compound, symmetry, method, result
F7 Sc1 Sn1, P2_1/c, r2SCAN+SOC, magnitude of the valence-band spin splitting 0.00 meV; valence-band spin-splitting constant 0.00 eV Å; conduction-band spin splitting Δc 0.00 meV; conduction band spin splitting parameter αc 0.00 eV Å
BiGaSeO6, P-31c, r2SCAN+SOC, magnitude of the valence-band spin splitting 0.00 meV; valence-band spin-splitting constant 0.00 eV Å; conduction-band spin splitting Δc 0.00 meV; conduction band spin splitting parameter αc 0.00 eV Å
Cs2 Ge2 Se5, C2/c, r2SCAN+SOC, magnitude of the valence-band spin splitting 0.00 meV; valence-band spin-splitting constant 0.00 eV Å; conduction-band spin splitting Δc 0.00 meV; conduction band spin splitting parameter αc 0.00 eV Å
PdPtS2, Pmmm, r2SCAN+SOC, magnitude of the valence-band spin splitting 0.00 meV; valence-band spin-splitting constant 0.00 eV Å; conduction-band spin splitting Δc 0.00 meV; conduction band spin splitting parameter αc 0.00 eV Å
Ca4NpN5, I4/m, r2SCAN+SOC, magnitude of the valence-band spin splitting 0.00 meV; valence-band spin-splitting constant 0.00 eV Å; conduction-band spin splitting Δc 0.00 meV; conduction band spin splitting parameter αc 0.00 eV Å
Br1 Cs4 I3, Cmmm, r2SCAN+SOC, magnitude of the valence-band spin splitting 0.00 meV; valence-band spin-splitting constant 0.00 eV Å; conduction-band spin splitting Δc 0.00 meV; conduction band spin splitting parameter αc 0.00 eV Å
Hg1 O4 Y2, C2/m, r2SCAN+SOC, magnitude of the valence-band spin splitting 0.00 meV; valence-band spin-splitting constant 0.00 eV Å; conduction-band spin splitting Δc 0.00 meV; conduction band spin splitting parameter αc 0.00 eV Å
vanadium dioxyfluoride, P3_1, r2SCAN+SOC, magnitude of the valence-band spin splitting 0.00 meV; conduction-band spin splitting Δc 14 meV; conduction band spin splitting parameter αc 0.28 eV Å
Ba5Cu2S6, Pbam, r2SCAN+SOC, magnitude of the valence-band spin splitting 0.00 meV; valence-band spin-splitting constant 0.00 eV Å; conduction-band spin splitting Δc 0.00 meV; conduction band spin splitting parameter αc 0.00 eV Å
Ba8P4OF2, I4/mmm, r2SCAN+SOC, magnitude of the valence-band spin splitting 0.00 meV; valence-band spin-splitting constant 0.00 eV Å; conduction-band spin splitting Δc 0.00 meV; conduction band spin splitting parameter αc 0.00 eV Å
I2 In1 Rb1, R-3m, r2SCAN+SOC, magnitude of the valence-band spin splitting 0.00 meV; valence-band spin-splitting constant 0.00 eV Å; conduction-band spin splitting Δc 0.00 meV; conduction band spin splitting parameter αc 0.00 eV Å
P1 Rh1 S1, Pca2_1, r2SCAN+SOC, magnitude of the valence-band spin splitting 38 meV; conduction-band spin splitting Δc 26 meV
Co1 In1 La2 O6, P2_1/c, r2SCAN+SOC, magnitude of the valence-band spin splitting 0.00 meV; valence-band spin-splitting constant 0.00 eV Å; conduction-band spin splitting Δc 0.00 meV; conduction band spin splitting parameter αc 0.00 eV Å
La2 Mo1 O6, P2_1/c, r2SCAN+SOC, magnitude of the valence-band spin splitting 0.00 meV; valence-band spin-splitting constant 0.00 eV Å; conduction-band spin splitting Δc 0.00 meV; conduction band spin splitting parameter αc 0.00 eV Å
C5H5Br2N, Pca21, r2SCAN+SOC, magnitude of the valence-band spin splitting 6 meV; conduction-band spin splitting Δc 0.00 meV
RbGa2P5O16, Pc, r2SCAN+SOC, magnitude of the valence-band spin splitting 0.00 meV; conduction-band spin splitting Δc 0.00 meV
YSc3O6, Ia-3, r2SCAN+SOC, magnitude of the valence-band spin splitting 0.00 meV; valence-band spin-splitting constant 0.00 eV Å; conduction-band spin splitting Δc 0.00 meV; conduction band spin splitting parameter αc 0.00 eV Å
SbPO4, Pnma, r2SCAN+SOC, magnitude of the valence-band spin splitting 0.00 meV; valence-band spin-splitting constant 0.00 eV Å; conduction-band spin splitting Δc 0.00 meV; conduction band spin splitting parameter αc 0.00 eV Å
C10H14B2Cl4N2O4Pt, P-1, r2SCAN+SOC, magnitude of the valence-band spin splitting 0.00 meV; valence-band spin-splitting constant 0.00 eV Å; conduction-band spin splitting Δc 0.00 meV; conduction band spin splitting parameter αc 0.00 eV Å
C14H20FNOS, P2_1, r2SCAN+SOC, magnitude of the valence-band spin splitting 0.00 meV; conduction-band spin splitting Δc 0.00 meV
Cs3Sn2I2Br5, I4/mmm, r2SCAN+SOC, magnitude of the valence-band spin splitting 0.00 meV; valence-band spin-splitting constant 0.00 eV Å; conduction-band spin splitting Δc 0.00 meV; conduction band spin splitting parameter αc 0.00 eV Å
RbKTiO3, P21/m, r2SCAN+SOC, magnitude of the valence-band spin splitting 0.00 meV; valence-band spin-splitting constant 0.00 eV Å; conduction-band spin splitting Δc 0.00 meV; conduction band spin splitting parameter αc 0.00 eV Å
Rb2Cr2O7, P-1, r2SCAN+SOC, magnitude of the valence-band spin splitting 0.00 meV; valence-band spin-splitting constant 0.00 eV Å; conduction-band spin splitting Δc 0.00 meV; conduction band spin splitting parameter αc 0.00 eV Å
Rb3Os2Br9, P63/mmc, r2SCAN+SOC, magnitude of the valence-band spin splitting 0.00 meV; valence-band spin-splitting constant 0.00 eV Å; conduction-band spin splitting Δc 0.00 meV; conduction band spin splitting parameter αc 0.00 eV Å